First-principles data

Q: What does r2SCAN+rVV10 give for the reaction MoO2Cl2 → MoOCl2* + O* at a full inhibitor layer of octylphosphonic acid (bound by OctPO3H2 → PC8H18O3* + ½ H2; 5.9 per nm²) on bare Mo(110) surface (supercell area of 1.54 nm²) (remark: not checked against measurements; a structure isn't fully relaxed; from a constrained structure, not a true saddle; the inhibitors move aside, over an unknown barrier)?
A: The apparent barrier (transition state vs. separated reactants) is 3.34 eV, the activation energy from the adsorbed state is 3.94 eV and the ETS(inhibited) − ETS(uninhibited), each at its best site is 8.50 eV.

Q: What does r2SCAN+rVV10 give for the reaction Hf(MeCp)2Me2 → Hf(MeCp)Me2* + MeCp* (Hf(MeCp)2Me2 = dimethylbis(methylcyclopentadienyl)hafnium) at a full inhibitor layer of aniline (bound by aniline → C6H6N* + ½ H2; 2.7 per nm²) on bare W(110) (1.48 nm² cell) (remark: not checked against measurements; from a constrained structure, not a true saddle; the inhibitors move aside, over an unknown barrier)?
A: The apparent barrier (transition state vs. separated reactants) is 5.11 eV and the activation energy from the adsorbed state is 6.00 eV.

Task: estimate the optB88-vdW//r2SCAN+rVV10 result for the reaction HfCl4 → HfCl3* + Cl* at a full inhibitor layer of aniline (bound by aniline → C6H6N* + H*; 2.7 per nm²), less one molecule per cell, on bare amorphous Al2O3 (1.11 nm² cell) (remark: not checked against measurements; one patch of a glass that a learned potential made).
Answer: apparent barrier (transition state vs. separated reactants) -0.88 eV, activation energy from the adsorbed state 0.98 eV, ETS(inhibited) − ETS(uninhibited), each at its best site 1.55 eV and energy change of reaction from isolated reactants to adsorbed products -1.68 eV

Task: estimate the rev-vdW-DF2//r2SCAN+rVV10 result for the reaction Ru(EtCp)2 → C14H17Ru* + H* (by C-H scission, on the surface's metal atoms; Ru(EtCp)2 = bis(ethylcyclopentadienyl)ruthenium) at a full inhibitor layer of phenylphosphonic acid (bound by PhPO3H2 → PC6H6O3* + ½ H2; 4.5 per nm²) on TiN (100), bare (supercell area of 1.78 nm²) (remark: not checked against measurements; from a constrained structure, not a true saddle).
Answer: apparent barrier (transition state vs. separated reactants) 3.15 eV and ETS(inhibited) − ETS(uninhibited), each at its best site 2.67 eV